Within r²SCAN, Ni2CoFeMn (space group Pc) (2/2 superlattice) (remark: doubtful: it includes the strain energy of another functional's geometry) is found to have a ΔHf of -0.02 eV atom⁻¹.